When a Gd monomer on Ag(111) is calculated with r²SCAN+rVV10 (remark: this method missed its lab check on metal adatoms), the E$_{b}$ of the adatom relative to the free atom (negative = bound) is -3.222 eV.